Computed values

Ti2IrPtSi4 (#6) | r2SCAN+rVV10 (remark: doubtful: it includes the strain energy of another functional's geometry) | formation energy: -0.55 eV/atom
Nb6InGa (#200) | MACE-MPA-0 (machine-learned potential) | formation energy: -0.09 eV/atom
MgZnTe2 (Pmn21) | PBEsol | formation energy: -0.59 eV/atom
HfZr3Se8 (#115) | vdW-DF-cx (remark: doubtful: it includes the strain energy of another functional's geometry) | formation energy: -1.13 eV/atom
TiHf (#25) | PBEsol | formation energy: 0.01 eV/atom
Sb2Sr2CaZn2O8 (#139) | PBE+D3(BJ) | formation energy: -1.80 eV/atom
NbWV2S8 (#187), spins ferromagnetic | LDA (remark: doubtful: it includes the strain energy of another functional's geometry) | formation energy: -1.09 eV/atom
Mg2Hg4S5Se (#156) | PBE | formation energy: -0.53 eV/atom